Computed values

crystal & symmetry & system & theory & ε_static as supplied to AMSET & effective polar optical phonon energy ħω_po [meV] \\
\hline
wulfenite (PbMoO4) & I41/a & temperature: 900, bands: hse06, carriers: electrons, doping: 19 & phonons at Γ and the response to a field (r²SCAN+U) & 28.4 & 33 \\
CaCdZnSb₂ & P3m1 & temperature: 300, bands: hse06, carriers: electrons, doping: 19 & phonons at Γ and the response to a field (r²SCAN) & 24.5 & 21 \\
α-tin monosulfide & - & temperature: 300, bands: hse06, carriers: holes, doping: 19 & phonons at Γ and the response to a field (r²SCAN+rVV10) & 27.6 & 32 \\
Mg2Cd2Te3Se & C2 & - & phonons at Γ and the response to a field (r²SCAN+rVV10) & 8.6 & 25 \\